DFT results

crystal, space group, case, method, remark, result
Y3CoScS7, P63, -, DFT-PBEsol, -, formation energy per atom -1.71 eV atom⁻¹
TaMoNiAl, F-43m, -0.75% uniaxial strain along [001], DFT-PBEsol, -, volume per atom 14.4 A^3/atom
Mg2Mn2S3Se, "R3m, No. 160", -, PBEsol+DMFT, not the ground state, computed E_gap 2.60 eV
Mg8SeTe7, Pmm2, +1.5% uniaxial strain along [010], DFT-PBEsol, -, conduction-band effective mass 0.18 mₑ